Calculated properties

formula	space group	theory	result
PtSe	P42/mmc, no. 131	DFT (r2SCAN)	mean on site force constant (Pt) 218 N/m; mean on site force constant (Se) 241 N/m
BaMnAsF	P4/nmm	DFT (r2SCAN)	mean on site force constant (Ba) 92 N/m; mean on site force constant (Mn) 99 N/m; mean on site force constant (As) 109 N/m; mean on site force constant (F) 61 N/m
NbS2Br2	C2/m	r²SCAN+rVV10	mean on site force constant (Nb) 345 N/m; mean on site force constant (S) 207 N/m; mean on site force constant (Br) 86 N/m
La2SeSF2	P4mm	DFT (r2SCAN)	mean on site force constant (La) 135 N/m; mean on site force constant (Se) 110 N/m; mean on site force constant (S) 86 N/m; mean on site force constant (F) 68 N/m